Simulation summary

## CsCl-type RuSi in Pm-3m, at 4.5 GPa
LDA results
remark: doubtful: it includes the strain energy of another functional's geometry
enthalpy relative to the P213 phase: -24.20 meV atom⁻¹